First-principles data

* the gas-phase ligand exchange Si(CH3)3(N(CH3)2) + BH3 → SiH(CH3)2(N(CH3)2) + BH2CH3: ωB97X-D3(BJ) Si–C bond distance (reacting bond, first reactant) 1.87 Å, Si–C Mayer bond order in the first reactant (reacting bond) 1.13, Hirshfeld atomic charge on silicon in reactant 1 0.41 e, reacting B-H bond distance in reactant 2 1.20 Å, MBO(B–H) for the reacting bond in the second reactant 0.98, Hirshfeld partial charge on the B atom of the second reactant 0.18 e
* In-Ga-Zn oxide (amorphous, 1:1:4 metal atomic ratio), O atom (bonded to 2 In, 1 Ga and 1 Zn; 3.94 Å from the defect) at interstitial H (charge -1; as a hydroxyl; nearest metals Zn at 2.4 Å, Zn at 2.4 Å, Ga at 3.1 Å, In at 3.4 Å and Ga at 3.4 Å): DFT (r2SCAN) (remark: not checked against measurements; a learned potential made the glass; metals trap two of the electrons, and in HSE06 such forms are almost never as stable as charge +1; without the cell's charged background, about 0.2 eV higher per unit of positive charge; with the core hole its sign may differ) initial-state O 1s core-level shift (CLS) from the mean O binding energy in the defect-free film -0.17 eV, O 1s binding energy shift in the initial-state approximation, relative to the same atom without the defect 0.02 eV
* Cl⁻ + VO2⁺ ion-pair channel of gas-phase VO2Cl under electron impact: B2GP-PLYP-D3(BJ)//ωB97X-D3(BJ) (remark: not checked against measurements) reaction threshold energy from thermochemistry at 0 K 9.09 eV
* chlorine transfer from adsorbed MoOCl2 to the Si-terminated (10-11) surface of hexagonal MoSi2 to form adsorbed MoOCl: harmonic transition-state theory on optB88-vdW//rev-vdW-DF2 (remark: the same calculation in rev-vdW-DF2 missed its lab check on barriers) log10 of the rate constant of the forward reaction in s⁻¹ at 200 °C 2.9, log10 of the rate constant of the forward reaction in s⁻¹ at 300 °C 4.6, log10 of the rate constant of the forward reaction in s⁻¹ at 400 °C 5.9, log10 of the reverse rate constant in s⁻¹ at 300 °C, per site at unit coverages 4.5
* amorphous Ga-Zn oxide (Ga:Zn = 2:1), O atom (bonded to 4 Ga; 3.46 Å from the defect) at an O vacancy holding two H (charge +2; as one H on metal and a hydroxyl; the missing O was bonded to 3 Ga; nearest metals Ga at 1.6 Å, Ga at 2.0 Å, Ga at 2.3 Å, Zn at 3.1 Å and Ga at 3.2 Å): LAK on r2SCAN geometries (remark: such values missed their lab check; a learned potential made the glass) C_Q(¹⁷O) 2.68 MHz
* a-InGaZnO4 (low density, 5.24 g/cc), In atom (neighbours O at 2.07, 2.07, 2.13, 2.18 and 2.25 Å; nearest metal Ga at 2.92 Å; 4.97 Å from the defect) at an O vacancy (charge +1; the missing O was bonded to 1 In and 2 Zn; nearest metals Zn at 2.0 Å, In at 2.2 Å, Zn at 2.9 Å, Ga at 3.1 Å and Ga at 3.3 Å): HSE06 on r2SCAN geometries (remark: a learned potential made the glass; it may ionize in a larger cell; this form is never the stable one in HSE06) site-projected s spin magnetisation (PAW sphere) 0.009 electrons, p contribution to the atom's net spin in its projector augmented-wave (PAW) sphere 0.002 electrons, local d spin magnetization in the PAW sphere 0.000 electrons
* isolated system of one neutral tin atom and one neutral xenon atom, lowest-energy state found, with respect to the isolated atoms: scalar-relativistic CCSD(T) (remark: not checked against measurements) interaction energy at a separation of 0.8 Å 782.0 eV, interaction energy at a separation of 0.9 Å 499.5 eV, interaction energy at a separation of 1 Å 320.0 eV, interaction energy at a separation of 1.1 Å 209.0 eV, interaction energy at a separation of 1.2 Å 140.1 eV, interaction energy at a separation of 1.3 Å 96.26 eV
* interstitial hydrogen in amorphous indium gallium zinc oxide (In:Ga:Zn = 3:1:2), model 3 (168 atoms/cell): HSE06 (relaxed in HSE06) (remark: a learned potential made the glass; the activation energy is too high, to judge by measurements; corrected for the glass's own relaxation) long-range migration enthalpy E_m from the ground-state site, q = +1 1.39 eV
* gallium nitride (GaN), ruthenium at the gallium position, total spin moment of 3 μB in the 0 charge state and 4 μB in the -1 charge state, with a metastable structure in the 0 charge state: HISS (remark: a lower electronic state was found; the spin is unsure; from an extrapolated curve; such barriers missed their lab check, and real ones can be far lower) classical hole-capture energy barrier from the crossing of the configuration-coordinate curves, initial charge -1 1.20 eV
* adsorbed COH on Si-terminated NiSi2(111): RPBE//rev-vdW-DF2 (remark: the same calculation in rev-vdW-DF2 missed its lab check) E_form (ref. CH4(g), H2O(g), H2(g)) 3.35 eV
* OH-covered a-SiO2 with 4.1 OH nm⁻², reaction O-H* + (O)2Si(SiCl3)Cl* → (O)3Si(SiCl3)* + HCl (later ligand exchange; following O-H* + Si2Cl6 → O-Si(SiCl3)Cl2* + HCl and then O-H* + O-Si(SiCl3)Cl2* → (O)2Si(SiCl3)Cl* + HCl; the grafted Si is bonded to two O of the surface; SiCl3 = trichlorosilyl), slab model with a 1.45 nm² lateral cell: r2SCAN+rVV10 (remark: not checked against measurements; may be largely strain; one patch of a glass that a learned potential made) net reaction energy to the desorbed, separated products 2.09 eV, reaction energy ΔE before by-product desorption, products adsorbed 1.85 eV, energy cost of desorbing the gaseous product from the surface 0.23 eV
* a-Ga-Zn-O (cation ratio Ga:Zn = 1:1), Ga atom (neighbours O at 1.88, 1.88, 1.88 and 1.89 Å; nearest metal Ga at 3.12 Å), defect-free, melt-quenched sample 1: r2SCAN ΔSCF (remark: not checked against measurements; a learned potential made the glass) Ga 2p chemical shift in binding energy, referenced to the average of all Ga sites in the defect-free film 0.30 eV